Computed values

formula  case  method  result
product complex of the gas-phase ligand exchange Cu(acac)2 + AlI3 → Cu(acac)I + Al(acac)I2  doublet; acac: acetylacetonate  ωB97X-D3(BJ)  Cu-O distance (bond that the reaction breaks) 3.64 Å; Cu-O Mayer bond order (bond that the reaction breaks) 0.00; Al-I distance (bond that the reaction breaks) 4.35 Å; Al-I Mayer bond order (bond that the reaction breaks) 0.02; Cu-I distance (bond that the reaction forms) 2.46 Å; Cu-I Mayer bond order (bond that the reaction forms) 0.98
the gas-phase protolysis Cu(dmap)2 + CH3CH(CH3)OH → Cu(CH3CH(CH3)O)(dmap) + Hdmap  Hdmap: 1-dimethylamino-2-propanol, dmap: 1-dimethylamino-2-propoxide  ωB97X-D3(BJ)  Cu-O distance (reacting bond in the first reactant) 1.88 Å; Cu-O Mayer bond order (reacting bond in the first reactant) 1.17; Hirshfeld charge on the Cu in the first reactant 0.57 e; H-O distance (reacting bond in the second reactant) 0.96 Å; H-O Mayer bond order (reacting bond in the second reactant) 0.98
gas-phase protolysis Cu(dmap)2 + (CH3)2NNH2 → Cu(CH3N(CH3)NH)(dmap) + Hdmap  Hdmap: 1-dimethylamino-2-propanol, dmap: 1-dimethylamino-2-propoxide  ωB97X-D3(BJ)  Cu-O distance (reacting bond in the first reactant) 1.88 Å; Cu-O Mayer bond order (reacting bond in the first reactant) 1.17; Hirshfeld charge on the Cu in the first reactant 0.57 e; H-N distance (reacting bond in the second reactant) 1.01 Å; H-N Mayer bond order (reacting bond in the second reactant) 0.99